Relaxed structures from a DFT study of Cr on Mo's site in free-standing monolayer MoSSe (Janus 2H)

They can include metastable forms and reference structures, such as a clean host or a free molecule. Learned potentials proposed many of the starting structures, and made any amorphous part.

A slab (CrMo35S36Se36, charge +2, net moment 2 μB), relaxed in r2SCAN+rVV10:
108
Lattice="19.4219 0 0 -9.7109 16.8198 0 0 0 19" pbc="T T F"
Se 3.226 1.864 7.906
Se 6.471 1.872 7.89
Se 9.711 1.869 7.882
Se 12.948 1.871 7.889
Se 16.19 1.867 7.902
Se -1.619 4.67 7.891
Se 1.617 4.673 7.89
Se 4.857 4.666 7.891
Se 8.091 4.671 7.885
Se 11.329 4.672 7.884
Se 14.565 4.668 7.89
Se -3.239 7.474 7.883
Se 0 7.474 7.883
Se 3.238 7.472 7.884
Se 6.476 7.475 7.883
Se 9.711 7.473 7.883
Se 12.945 7.474 7.883
Se -4.858 10.276 7.882
Se -1.621 10.277 7.879
Se 1.62 10.278 7.879
Se 4.858 10.276 7.883
Se 8.093 10.277 7.888
Se 11.327 10.278 7.888
Se -6.478 13.084 7.891
Se -3.237 13.082 7.882
Se 0 13.082 7.879
Se 3.236 13.082 7.882
Se 6.478 13.085 7.893
Se 9.712 13.083 7.9
Se -4.856 15.882 7.89
Se -1.621 15.888 7.884
Se 1.62 15.888 7.884
Se 4.859 15.884 7.893
Se 8.13 15.908 7.947
Se 0 1.826 7.957
Se -8.13 15.907 7.953
Mo 6.473 0.006 9.581
Mo 9.71 0 9.575
Mo 12.947 0.005 9.581
Mo -1.626 2.817 9.602
Mo 1.621 2.826 9.603
Mo 4.848 2.797 9.589
Mo 8.096 2.802 9.579
Mo 11.326 2.804 9.578
Mo 14.568 2.799 9.588
Mo -0.001 5.606 9.581
Mo 3.243 5.604 9.581
Mo 6.474 5.61 9.579
Mo 9.71 5.604 9.577
Mo 12.947 5.608 9.578
Mo 16.179 5.607 9.58
Mo -1.618 8.41 9.574
Mo 1.617 8.412 9.574
Mo 4.856 8.407 9.575
Mo 8.094 8.407 9.577
Mo 11.328 8.407 9.577
Mo 14.565 8.407 9.575
Mo -3.239 11.213 9.573
Mo -0.001 11.211 9.57
Mo 3.238 11.213 9.574
Mo 6.475 11.209 9.58
Mo 9.71 11.211 9.586
Mo 12.948 11.209 9.579
Mo -4.856 14.013 9.58
Mo -1.616 14.015 9.574
Mo 1.616 14.016 9.574
Mo 4.853 14.013 9.581
Mo 8.093 14.012 9.598
Mo 11.33 14.006 9.599
Mo -6.455 16.81 9.602
Mo 6.465 16.817 9.6
Cr 9.704 16.809 9.608
S 0.001 1.822 11.065
S 3.234 1.868 11.12
S 6.48 1.872 11.106
S 9.712 1.867 11.102
S 12.939 1.87 11.105
S 16.181 1.873 11.121
S -1.622 4.686 11.108
S 1.619 4.69 11.11
S 4.861 4.674 11.106
S 8.091 4.672 11.101
S 11.328 4.674 11.101
S 14.562 4.674 11.104
S -3.238 7.481 11.099
S 0.001 7.48 11.1
S 3.235 7.479 11.099
S 6.475 7.477 11.102
S 9.712 7.471 11.101
S 12.945 7.475 11.101
S -4.852 10.274 11.099
S -1.62 10.279 11.095
S 1.618 10.281 11.096
S 4.854 10.274 11.099
S 8.088 10.271 11.104
S 11.332 10.273 11.103
S -6.468 13.074 11.106
S -3.231 13.08 11.099
S 0.001 13.078 11.096
S 3.228 13.078 11.1
S 6.468 13.077 11.104
S 9.712 13.071 11.121
S -8.129 15.908 11.067
S -4.842 15.874 11.109
S -1.618 15.883 11.099
S 1.616 15.885 11.099
S 4.847 15.878 11.105
S 8.125 15.905 11.071

A slab (CrMo35S36Se36, charge +2, net moment 4 μB), relaxed in r2SCAN+rVV10:
108
Lattice="19.4219 0 0 -9.7109 16.8198 0 0 0 19" pbc="T T F"
Se 3.252 1.877 7.919
Se 6.482 1.874 7.887
Se 9.714 1.873 7.878
Se 12.953 1.87 7.887
Se 16.2 1.853 7.914
Se -1.61 4.657 7.892
Se 1.622 4.676 7.877
Se 4.864 4.677 7.889
Se 8.1 4.675 7.882
Se 11.333 4.672 7.884
Se 14.568 4.663 7.891
Se -3.242 7.465 7.883
Se -0.005 7.469 7.882
Se 3.241 7.474 7.878
Se 6.478 7.475 7.88
Se 9.713 7.479 7.883
Se 12.948 7.474 7.881
Se -4.866 10.281 7.882
Se -1.625 10.273 7.873
Se 1.611 10.271 7.871
Se 4.85 10.274 7.876
Se 8.095 10.28 7.888
Se 11.322 10.283 7.891
Se -6.488 13.098 7.896
Se -3.247 13.079 7.881
Se -0.009 13.08 7.87
Se 3.226 13.074 7.875
Se 6.458 13.067 7.889
Se 9.705 13.097 7.905
Se -4.848 15.886 7.876
Se -1.617 15.887 7.877
Se 1.61 15.883 7.877
Se 4.83 15.876 7.884
Se 8.076 15.876 7.935
Se 0.023 1.807 7.989
Se -8.135 15.938 7.976
Mo 3.311 0.007 9.613
Mo 9.711 0.004 9.57
Mo 12.931 0.001 9.577
Mo -1.624 2.822 9.613
Mo 4.878 2.817 9.592
Mo 8.1 2.805 9.576
Mo 11.332 2.798 9.576
Mo 14.573 2.795 9.589
Mo 1.667 2.866 9.616
Mo 0.008 5.602 9.58
Mo 3.238 5.613 9.578
Mo 6.484 5.61 9.576
Mo 9.716 5.612 9.575
Mo 12.947 5.608 9.577
Mo 16.187 5.595 9.58
Mo -4.857 8.411 9.574
Mo -1.627 8.408 9.571
Mo 1.619 8.405 9.568
Mo 4.856 8.413 9.571
Mo 8.088 8.409 9.577
Mo 11.334 8.406 9.578
Mo -3.238 11.206 9.57
Mo -0.005 11.213 9.563
Mo 3.224 11.205 9.567
Mo 6.467 11.196 9.578
Mo 9.706 11.224 9.588
Mo 12.938 11.216 9.58
Mo -4.856 14.028 9.58
Mo -1.624 14.013 9.567
Mo 1.609 14.007 9.567
Mo 4.837 14.008 9.576
Mo 8.057 13.997 9.601
Mo 11.325 14.008 9.606
Cr 9.597 16.731 9.638
Mo -3.227 16.818 9.577
Mo 6.426 16.785 9.604
S 0.021 1.804 11.058
S 3.269 1.884 11.125
S 6.497 1.869 11.106
S 9.714 1.869 11.1
S 12.941 1.867 11.105
S 16.183 1.855 11.12
S -1.611 4.682 11.114
S 1.627 4.71 11.13
S 4.867 4.691 11.106
S 8.102 4.676 11.099
S 11.331 4.67 11.098
S 14.562 4.673 11.105
S -3.238 7.473 11.097
S -0.004 7.481 11.094
S 3.239 7.484 11.097
S 6.474 7.477 11.099
S 9.711 7.477 11.099
S 12.95 7.476 11.101
S -4.857 10.279 11.097
S -1.619 10.277 11.091
S 1.609 10.274 11.09
S 4.841 10.272 11.096
S 8.087 10.273 11.103
S 11.328 10.274 11.103
S -6.469 13.087 11.107
S -3.235 13.075 11.093
S -0.009 13.077 11.09
S 3.217 13.07 11.095
S 6.44 13.056 11.108
S 9.701 13.081 11.123
S -8.129 15.934 11.063
S -4.818 15.874 11.127
S -1.609 15.881 11.095
S 1.604 15.876 11.094
S 4.809 15.865 11.112
S 8.05 15.863 11.112

A slab (CrMo35S36Se36, charge +2, net moment 2 μB), relaxed in r2SCAN+rVV10:
108
Lattice="19.4219 0 0 -9.7109 16.8198 0 0 0 19" pbc="T T F"
Se 3.227 1.865 7.905
Se 6.471 1.872 7.89
Se 9.711 1.868 7.882
Se 12.949 1.871 7.89
Se 16.192 1.866 7.904
Se -1.619 4.671 7.891
Se 1.618 4.673 7.891
Se 4.856 4.666 7.891
Se 8.091 4.671 7.885
Se 11.329 4.672 7.885
Se 14.565 4.667 7.89
Se -3.239 7.473 7.884
Se 0 7.473 7.883
Se 3.237 7.473 7.884
Se 6.476 7.475 7.883
Se 9.711 7.472 7.883
Se 12.944 7.474 7.882
Se -4.858 10.276 7.882
Se -1.622 10.277 7.879
Se 1.62 10.278 7.879
Se 4.858 10.276 7.883
Se 8.093 10.277 7.888
Se 11.327 10.278 7.888
Se -6.479 13.085 7.892
Se -3.237 13.083 7.882
Se 0 13.081 7.879
Se 3.236 13.082 7.882
Se 6.478 13.085 7.893
Se 9.711 13.082 7.899
Se -4.857 15.882 7.891
Se -1.622 15.888 7.884
Se 1.62 15.888 7.884
Se 4.858 15.883 7.893
Se 8.129 15.908 7.949
Se 0 1.826 7.958
Se -8.13 15.908 7.95
Mo 6.473 0.006 9.581
Mo 9.71 -0.001 9.575
Mo 12.948 0.005 9.581
Mo -1.625 2.821 9.603
Mo 1.622 2.824 9.603
Mo 4.849 2.797 9.589
Mo 8.097 2.802 9.579
Mo 11.325 2.803 9.578
Mo 14.57 2.798 9.588
Mo -0.001 5.606 9.581
Mo 3.243 5.605 9.581
Mo 6.474 5.61 9.579
Mo 9.71 5.604 9.577
Mo 12.948 5.608 9.578
Mo 16.179 5.606 9.581
Mo -1.617 8.41 9.574
Mo 1.617 8.412 9.574
Mo 4.855 8.406 9.575
Mo 8.095 8.407 9.577
Mo 11.327 8.408 9.577
Mo 14.565 8.407 9.575
Mo -3.239 11.214 9.573
Mo -0.001 11.21 9.57
Mo 3.239 11.213 9.574
Mo 6.473 11.209 9.58
Mo 9.71 11.21 9.585
Mo 12.948 11.209 9.579
Mo -4.856 14.012 9.58
Mo -1.616 14.015 9.574
Mo 1.616 14.016 9.574
Mo 4.853 14.012 9.581
Mo 8.094 14.011 9.599
Mo 11.328 14.008 9.599
Mo -6.458 16.812 9.601
Mo 6.462 16.814 9.601
Cr 9.709 16.807 9.608
S 0 1.821 11.065
S 3.235 1.869 11.121
S 6.481 1.871 11.106
S 9.711 1.866 11.102
S 12.939 1.87 11.106
S 16.183 1.872 11.121
S -1.622 4.688 11.109
S 1.62 4.689 11.11
S 4.861 4.673 11.105
S 8.091 4.673 11.101
S 11.329 4.674 11.101
S 14.561 4.673 11.105
S -3.237 7.481 11.099
S 0 7.48 11.1
S 3.235 7.479 11.099
S 6.476 7.477 11.101
S 9.711 7.471 11.101
S 12.945 7.475 11.101
S -4.853 10.274 11.099
S -1.621 10.279 11.095
S 1.618 10.281 11.095
S 4.853 10.274 11.1
S 8.088 10.272 11.104
S 11.332 10.273 11.103
S -6.469 13.075 11.105
S -3.23 13.079 11.099
S 0 13.077 11.096
S 3.228 13.078 11.1
S 6.468 13.076 11.105
S 9.712 13.07 11.121
S -8.128 15.907 11.069
S -4.844 15.875 11.108
S -1.618 15.883 11.099
S 1.616 15.885 11.099
S 4.845 15.876 11.107
S 8.125 15.906 11.071

A slab (CrMo35S36Se36, charge +1, net moment 1 μB), relaxed in r2SCAN+rVV10:
108
Lattice="19.4219 0 0 -9.7109 16.8198 0 0 0 19" pbc="T T F"
Se 3.233 1.867 7.902
Se 6.473 1.871 7.89
Se 9.711 1.87 7.885
Se 12.951 1.871 7.891
Se 16.191 1.865 7.904
Se -1.616 4.67 7.893
Se 1.617 4.669 7.893
Se 4.856 4.67 7.89
Se 8.093 4.672 7.886
Se 11.33 4.672 7.886
Se 14.566 4.669 7.891
Se -3.238 7.473 7.885
Se 0.001 7.475 7.884
Se 3.239 7.474 7.885
Se 6.476 7.474 7.885
Se 9.711 7.475 7.886
Se 12.947 7.474 7.885
Se -4.858 10.278 7.885
Se -1.619 10.278 7.881
Se 1.62 10.278 7.882
Se 4.858 10.278 7.885
Se 8.095 10.279 7.891
Se 11.327 10.279 7.89
Se -6.475 13.085 7.892
Se -3.237 13.082 7.884
Se 0 13.083 7.881
Se 3.238 13.082 7.884
Se 6.476 13.085 7.894
Se 9.711 13.086 7.902
Se -4.859 15.885 7.892
Se -1.619 15.888 7.884
Se 1.62 15.887 7.885
Se 4.859 15.884 7.894
Se 0 1.824 7.953
Se -8.131 15.908 7.951
Se 8.131 15.907 7.953
Cr 0.002 -0.002 9.605
Mo 3.247 0 9.598
Mo 6.476 0.002 9.58
Mo 9.711 0.001 9.576
Mo 12.946 0.003 9.581
Mo -1.622 2.814 9.6
Mo 1.623 2.812 9.599
Mo 4.854 2.802 9.586
Mo 8.094 2.804 9.578
Mo 11.328 2.803 9.578
Mo 14.57 2.801 9.587
Mo 0.001 5.609 9.582
Mo 3.241 5.607 9.581
Mo 6.475 5.607 9.578
Mo 9.711 5.606 9.577
Mo 12.947 5.607 9.579
Mo 16.181 5.606 9.581
Mo -4.856 8.409 9.576
Mo -1.618 8.411 9.574
Mo 1.619 8.41 9.575
Mo 4.857 8.409 9.576
Mo 8.093 8.408 9.578
Mo 11.33 8.408 9.578
Mo -3.237 11.212 9.574
Mo 0 11.213 9.571
Mo 3.237 11.212 9.575
Mo 6.475 11.209 9.581
Mo 9.711 11.215 9.586
Mo 12.947 11.211 9.58
Mo -8.087 14.007 9.598
Mo -4.853 14.015 9.581
Mo -1.617 14.017 9.574
Mo 1.618 14.016 9.575
Mo 4.854 14.014 9.582
Mo 8.088 14.008 9.599
Mo 6.462 16.817 9.601
S 0 1.824 11.061
S 3.242 1.871 11.118
S 6.48 1.869 11.102
S 9.711 1.869 11.1
S 12.943 1.87 11.103
S 16.183 1.87 11.119
S -1.618 4.685 11.105
S 1.62 4.683 11.105
S 4.859 4.676 11.103
S 8.094 4.673 11.1
S 11.328 4.673 11.1
S 14.563 4.676 11.103
S -3.237 7.479 11.098
S 0 7.483 11.099
S 3.238 7.479 11.099
S 6.475 7.475 11.1
S 9.711 7.473 11.1
S 12.948 7.475 11.1
S -4.853 10.276 11.098
S -1.617 10.279 11.095
S 1.618 10.279 11.095
S 4.853 10.276 11.099
S 8.091 10.273 11.103
S 11.332 10.273 11.103
S -6.464 13.076 11.104
S -3.231 13.078 11.098
S 0 13.081 11.095
S 3.231 13.078 11.099
S 6.466 13.075 11.105
S 9.712 13.077 11.118
S -8.13 15.907 11.061
S -4.846 15.88 11.104
S -1.615 15.884 11.098
S 1.615 15.884 11.098
S 4.844 15.879 11.105
S 8.132 15.908 11.061

A slab (CrMo35S36Se36, charge +1, net moment 3 μB), relaxed in r2SCAN+rVV10:
108
Lattice="19.4219 0 0 -9.7109 16.8198 0 0 0 19" pbc="T T F"
Se 3.231 1.86 7.9
Se 6.472 1.868 7.884
Se 9.707 1.872 7.88
Se 12.939 1.874 7.889
Se 16.169 1.876 7.919
Se 1.611 4.649 7.894
Se -1.621 4.679 7.876
Se 4.853 4.666 7.889
Se 8.089 4.673 7.881
Se 11.323 4.675 7.883
Se 14.557 4.677 7.888
Se -3.239 7.474 7.878
Se 0.004 7.469 7.881
Se 3.24 7.467 7.881
Se 6.474 7.474 7.882
Se 9.708 7.479 7.884
Se 12.943 7.477 7.88
Se -4.851 10.273 7.878
Se -1.611 10.273 7.872
Se 1.625 10.274 7.874
Se 4.863 10.28 7.883
Se 8.099 10.285 7.892
Se 11.326 10.281 7.887
Se -6.454 13.067 7.887
Se -3.225 13.075 7.874
Se 0.008 13.079 7.873
Se 3.244 13.081 7.883
Se 6.482 13.095 7.894
Se 9.712 13.1 7.911
Se -8.078 15.875 7.926
Se -4.839 15.88 7.889
Se -1.611 15.883 7.875
Se 1.617 15.887 7.878
Se 4.846 15.885 7.878
Se -0.026 1.803 7.976
Se 8.132 15.936 7.986
Mo 9.711 0.001 9.57
Mo 12.937 -0.001 9.578
Mo 16.105 0.006 9.614
Mo 1.633 2.796 9.602
Mo 4.855 2.797 9.583
Mo 8.089 2.803 9.574
Mo 11.32 2.806 9.575
Mo 14.546 2.816 9.59
Mo 17.759 2.866 9.61
Mo -3.24 5.612 9.576
Mo -0.006 5.603 9.578
Mo 3.233 5.601 9.577
Mo 6.475 5.606 9.575
Mo 9.706 5.61 9.574
Mo 12.939 5.613 9.575
Mo -4.856 8.409 9.57
Mo -1.617 8.408 9.567
Mo 1.624 8.407 9.569
Mo 4.856 8.409 9.573
Mo 8.089 8.41 9.577
Mo 11.33 8.411 9.575
Mo -3.226 11.207 9.566
Mo 0.006 11.21 9.564
Mo 3.238 11.209 9.57
Mo 6.479 11.216 9.58
Mo 9.718 11.223 9.588
Mo 12.953 11.199 9.576
Mo -8.047 13.998 9.599
Mo -4.834 14.006 9.574
Mo -1.61 14.011 9.566
Mo 1.621 14.015 9.568
Mo 4.855 14.026 9.58
Mo 8.081 14.003 9.61
Cr -9.575 16.761 9.631
Mo -6.451 16.803 9.596
Mo -3.219 16.817 9.575
S -0.026 1.806 11.053
S 3.246 1.865 11.119
S 6.482 1.864 11.1
S 9.705 1.868 11.097
S 12.926 1.871 11.104
S 16.157 1.885 11.12
S -1.624 4.71 11.123
S 1.614 4.67 11.104
S 4.856 4.672 11.099
S 8.091 4.673 11.098
S 11.321 4.676 11.098
S 14.553 4.691 11.104
S -3.237 7.483 11.094
S 0.002 7.48 11.092
S 3.238 7.474 11.096
S 6.472 7.474 11.098
S 9.709 7.476 11.097
S 12.947 7.479 11.098
S -4.843 10.272 11.093
S -1.609 10.276 11.089
S 1.62 10.276 11.091
S 4.854 10.276 11.096
S 8.094 10.277 11.102
S 11.336 10.272 11.104
S -6.436 13.057 11.105
S -3.216 13.07 11.095
S 0.005 13.077 11.089
S 3.233 13.077 11.093
S 6.462 13.081 11.11
S 9.719 13.087 11.116
S -8.05 15.859 11.106
S -4.821 15.872 11.102
S -1.606 15.878 11.095
S 1.609 15.881 11.096
S 4.815 15.873 11.128
S 8.139 15.939 11.051

A slab (CrMo35S36Se36), relaxed in r2SCAN+rVV10:
108
Lattice="19.4219 0 0 -9.7109 16.8198 0 0 0 19" pbc="T T F"
Se 0 1.813 7.936
Se 3.234 1.867 7.891
Se 6.472 1.867 7.889
Se 9.712 1.868 7.889
Se 12.95 1.868 7.892
Se 16.187 1.867 7.894
Se -1.614 4.664 7.889
Se 1.613 4.664 7.888
Se 4.854 4.67 7.889
Se 8.092 4.671 7.889
Se 11.33 4.671 7.89
Se 14.568 4.67 7.891
Se -3.237 7.472 7.89
Se 0 7.473 7.89
Se 3.236 7.472 7.889
Se 6.474 7.476 7.889
Se 9.711 7.476 7.889
Se 12.948 7.475 7.889
Se -4.857 10.28 7.889
Se -1.619 10.278 7.889
Se 1.62 10.278 7.889
Se 4.858 10.281 7.89
Se 8.092 10.281 7.891
Se 11.328 10.28 7.891
Se -6.477 13.089 7.888
Se -3.239 13.083 7.89
Se 0.001 13.082 7.889
Se 3.24 13.083 7.891
Se 6.479 13.09 7.89
Se 9.712 13.085 7.892
Se -8.139 15.911 7.935
Se -4.864 15.884 7.887
Se -1.62 15.885 7.889
Se 1.622 15.886 7.891
Se 4.866 15.885 7.891
Se 8.14 15.913 7.938
Cr 0.002 -0.001 9.58
Mo 3.239 0.003 9.585
Mo 6.47 -0.001 9.579
Mo 9.711 -0.001 9.58
Mo 12.953 -0.001 9.582
Mo 16.184 0.004 9.588
Mo 1.623 2.802 9.585
Mo 4.855 2.802 9.58
Mo 8.092 2.802 9.579
Mo 11.33 2.802 9.581
Mo 14.567 2.803 9.584
Mo 17.8 2.802 9.587
Mo -3.235 5.603 9.58
Mo 0 5.603 9.581
Mo 3.234 5.602 9.579
Mo 6.473 5.606 9.579
Mo 9.71 5.606 9.58
Mo 12.949 5.607 9.581
Mo -4.856 8.41 9.579
Mo -1.619 8.408 9.579
Mo 1.618 8.408 9.579
Mo 4.855 8.41 9.579
Mo 8.092 8.41 9.58
Mo 11.329 8.41 9.58
Mo -6.476 11.217 9.58
Mo -3.238 11.213 9.579
Mo 0 11.213 9.579
Mo 3.238 11.213 9.58
Mo 6.476 11.217 9.581
Mo 9.71 11.214 9.582
Mo -4.858 14.018 9.58
Mo -1.619 14.016 9.579
Mo 1.62 14.016 9.58
Mo 4.859 14.018 9.582
Mo 8.096 14.013 9.587
Mo 11.328 14.013 9.586
S 0.001 1.806 11.058
S 3.238 1.868 11.11
S 6.474 1.867 11.102
S 9.71 1.868 11.103
S 12.948 1.868 11.105
S 16.185 1.869 11.113
S -1.615 4.669 11.107
S 1.615 4.668 11.106
S 4.854 4.672 11.103
S 8.091 4.671 11.102
S 11.329 4.672 11.103
S 14.567 4.673 11.105
S -3.237 7.474 11.102
S 0 7.474 11.102
S 3.236 7.473 11.101
S 6.473 7.475 11.102
S 9.711 7.475 11.103
S 12.948 7.476 11.103
S -4.857 10.28 11.102
S -1.619 10.278 11.102
S 1.619 10.278 11.102
S 4.857 10.279 11.103
S 8.092 10.279 11.104
S 11.33 10.279 11.103
S -6.474 13.086 11.107
S -3.237 13.082 11.102
S 0 13.082 11.102
S 3.238 13.082 11.103
S 6.476 13.086 11.108
S 9.712 13.082 11.112
S -8.143 15.915 11.058
S -4.859 15.883 11.106
S -1.62 15.885 11.102
S 1.62 15.885 11.103
S 4.861 15.884 11.11
S 8.149 15.917 11.059

A slab (CrMo35S36Se36, net moment 2 μB), relaxed in r2SCAN+rVV10:
108
Lattice="19.4219 0 0 -9.7109 16.8198 0 0 0 19" pbc="T T F"
Se 3.231 1.861 7.894
Se 6.471 1.868 7.884
Se 9.707 1.871 7.883
Se 12.942 1.872 7.891
Se 16.176 1.873 7.92
Se -1.618 4.68 7.878
Se 1.611 4.651 7.892
Se 4.851 4.667 7.889
Se 8.088 4.673 7.884
Se 11.325 4.674 7.887
Se 14.56 4.675 7.891
Se -3.238 7.475 7.882
Se 0.005 7.469 7.884
Se 3.238 7.468 7.884
Se 6.473 7.475 7.884
Se 9.707 7.478 7.884
Se 12.944 7.477 7.883
Se -4.852 10.275 7.877
Se -1.612 10.274 7.876
Se 1.625 10.275 7.878
Se 4.862 10.281 7.884
Se 8.094 10.285 7.889
Se 11.329 10.281 7.884
Se -6.464 13.075 7.883
Se -3.228 13.077 7.876
Se 0.007 13.079 7.876
Se 3.245 13.08 7.885
Se 6.489 13.098 7.892
Se 9.715 13.091 7.894
Se -8.084 15.88 7.904
Se -4.845 15.88 7.883
Se -1.614 15.883 7.877
Se 1.618 15.886 7.882
Se 4.849 15.881 7.879
Se -0.022 1.801 7.973
Se 8.14 15.937 7.973
Mo 9.71 -0.001 9.571
Mo 16.113 0 9.609
Mo 1.628 2.796 9.594
Mo 4.855 2.796 9.58
Mo 8.089 2.803 9.574
Mo 11.321 2.804 9.577
Mo 14.551 2.812 9.591
Mo -1.655 2.866 9.609
Mo -3.239 5.613 9.578
Mo -0.002 5.602 9.579
Mo 3.232 5.602 9.578
Mo 6.471 5.606 9.576
Mo 9.706 5.609 9.575
Mo 12.943 5.613 9.577
Mo -4.855 8.411 9.571
Mo -1.616 8.41 9.57
Mo 1.622 8.408 9.572
Mo 4.856 8.409 9.574
Mo 8.091 8.412 9.576
Mo 11.328 8.412 9.574
Mo -6.466 11.207 9.572
Mo -3.23 11.209 9.566
Mo 0.005 11.21 9.567
Mo 3.24 11.21 9.572
Mo 6.475 11.219 9.578
Mo 9.716 11.216 9.58
Mo -8.073 14.002 9.585
Mo -4.842 14.008 9.571
Mo -1.611 14.012 9.567
Mo 1.62 14.014 9.57
Mo 4.858 14.02 9.58
Mo 8.103 14.011 9.594
Cr -9.563 16.734 9.61
Mo -6.452 16.81 9.585
Mo -3.228 16.816 9.572
Mo 3.23 16.818 9.579
S -0.02 1.795 11.044
S 8.146 15.939 11.044
S 3.243 1.859 11.112
S 6.477 1.863 11.099
S 9.704 1.867 11.097
S 12.93 1.869 11.105
S 16.166 1.879 11.117
S -1.621 4.708 11.124
S 1.615 4.666 11.108
S 4.854 4.67 11.099
S 8.089 4.672 11.098
S 11.323 4.676 11.098
S 14.557 4.688 11.105
S -3.237 7.484 11.096
S 0.003 7.479 11.095
S 3.237 7.474 11.098
S 6.472 7.476 11.098
S 9.709 7.478 11.098
S 12.946 7.482 11.097
S -4.847 10.277 11.094
S -1.613 10.277 11.091
S 1.621 10.277 11.093
S 4.857 10.279 11.098
S 8.093 10.281 11.099
S 11.335 10.278 11.098
S -6.453 13.069 11.099
S -3.224 13.074 11.092
S 0.004 13.077 11.091
S 3.235 13.077 11.095
S 6.477 13.087 11.108
S 9.722 13.081 11.113
S -8.061 15.867 11.104
S -4.833 15.873 11.1
S -1.613 15.878 11.094
S 1.611 15.88 11.096
S 4.823 15.869 11.124

A slab (CrMo35S36Se36, charge +1, net moment 1 μB), relaxed in HSE06:
108
Lattice="19.289 0 0 -9.6445 16.7047 0 0 0 19" pbc="T T F"
Se 16.1 1.841 7.94
Se 3.216 1.859 7.909
Se 6.431 1.86 7.893
Se 9.648 1.859 7.89
Se 12.871 1.858 7.903
Se 1.613 4.647 7.898
Se 4.826 4.641 7.895
Se 8.041 4.64 7.89
Se 11.256 4.638 7.894
Se 14.471 4.629 7.902
Se -1.603 4.653 7.899
Se -3.219 7.423 7.891
Se 0.002 7.429 7.888
Se 3.219 7.426 7.887
Se 6.433 7.422 7.889
Se 9.646 7.421 7.89
Se 12.858 7.42 7.89
Se -4.828 10.208 7.886
Se -1.611 10.21 7.882
Se 1.607 10.208 7.883
Se 4.823 10.204 7.887
Se 8.038 10.205 7.895
Se 11.249 10.205 7.893
Se -6.438 12.998 7.895
Se -3.22 12.995 7.885
Se -0.003 12.995 7.882
Se 3.212 12.989 7.888
Se 6.426 12.984 7.898
Se 9.642 12.989 7.909
Se -8.075 15.798 7.94
Se -4.831 15.781 7.895
Se -1.61 15.781 7.886
Se 1.607 15.78 7.892
Se 4.814 15.767 7.9
Se 0.008 1.843 7.973
Se 8.052 15.776 7.972
Mo 3.227 0.009 9.597
Mo 6.43 0.002 9.574
Mo 9.642 0.002 9.572
Mo 12.858 0.002 9.582
Mo -1.593 2.838 9.621
Mo 1.629 2.811 9.604
Mo 4.829 2.788 9.584
Mo 8.042 2.785 9.575
Mo 11.255 2.781 9.579
Mo 14.475 2.779 9.598
Mo 0.004 5.58 9.58
Mo 3.221 5.578 9.578
Mo 6.434 5.569 9.575
Mo 9.647 5.567 9.574
Mo 12.863 5.567 9.579
Mo 16.071 5.569 9.582
Mo 8.039 8.348 9.575
Mo 11.253 8.348 9.574
Mo -1.608 8.357 9.569
Mo 1.61 8.355 9.569
Mo 4.824 8.351 9.571
Mo 14.463 8.353 9.572
Mo -3.217 11.137 9.566
Mo -0.002 11.138 9.564
Mo 3.213 11.133 9.569
Mo 6.425 11.126 9.578
Mo 9.644 11.129 9.584
Mo 12.857 11.135 9.574
Mo -4.825 13.922 9.574
Mo -1.609 13.922 9.566
Mo 1.603 13.918 9.57
Mo 4.814 13.911 9.581
Mo 8.024 13.888 9.604
Mo 11.25 13.905 9.597
Cr -9.621 16.691 9.629
Mo 6.391 16.665 9.621
S 16.088 1.848 11.118
S 0.009 1.851 11.081
S 3.233 1.862 11.115
S 6.439 1.857 11.094
S 9.644 1.855 11.092
S 12.855 1.856 11.105
S 4.83 4.649 11.095
S 8.041 4.641 11.091
S 11.252 4.64 11.093
S 14.464 4.644 11.104
S -1.603 4.683 11.113
S 1.619 4.67 11.108
S -3.217 7.434 11.089
S 0.002 7.44 11.09
S 3.217 7.434 11.091
S 6.431 7.423 11.09
S 9.646 7.42 11.091
S 12.86 7.425 11.092
S -4.822 10.209 11.087
S -1.609 10.213 11.083
S 1.604 10.21 11.084
S 4.815 10.201 11.091
S 8.034 10.197 11.095
S 11.256 10.2 11.094
S -6.421 12.987 11.097
S -3.213 12.991 11.084
S -0.005 12.991 11.083
S 3.202 12.983 11.09
S 6.41 12.968 11.108
S 9.649 12.974 11.115
S -8.053 15.786 11.089
S -4.813 15.772 11.097
S -1.608 15.775 11.087
S 1.598 15.773 11.089
S 4.787 15.751 11.113
S 8.046 15.772 11.08
